Calculated properties

Ga3AuO6 in P2_1/m, No. 11 | DFT (r2SCAN) | mass density 6.86 g/cm³ | energy above the convex hull of competing phases 123 meV/atom | atomization energy per atom 4.38 eV atom⁻¹
MoHf in Pm-3m, No. 221 | DFT (r2SCAN) | mass density 12.56 g/cm³ | atomization energy per atom 5.93 eV atom⁻¹ | N(EF) 1.826 per eV per atom
BaMoAgP3 in C2221 | DFT (r2SCAN) | mass density 4.92 g/cm³ | energy above the convex hull of competing phases 232 meV/atom | atomization energy per atom 3.95 eV atom⁻¹ | N(EF) 0.14 per eV per atom
Ho2CrO5 in Pnma | r2SCANh | mass density 7.50 g/cm³
Al3NiGe3 in R3m, No. 160 | DFT (r2SCAN) | mass density 4.54 g/cm³ | energy above the convex hull of competing phases 86 meV/atom | atomization energy per atom 4.02 eV atom⁻¹ | N(EF) 0.18 per eV per atom
Ti3Sb4 in C2/m, No. 12 | r2SCAN+rVV10 | mass density 6.32 g/cm³ | atomization energy per atom 4.13 eV atom⁻¹ | N(EF) 0.542 per eV per atom
Ti3B2 in Cmcm | DFT (r2SCAN) | mass density 4.44 g/cm³ | energy above the convex hull of competing phases 120 meV/atom | atomization energy per atom 5.88 eV atom⁻¹ | N(EF) 0.74 per eV per atom
Al3MnGe in Pmm2, No. 25 | DFT (r2SCAN) | mass density 4.25 g/cm³ | energy above the convex hull of competing phases 87 meV/atom | atomization energy per atom 3.67 eV atom⁻¹ | N(EF) 0.38 per eV per atom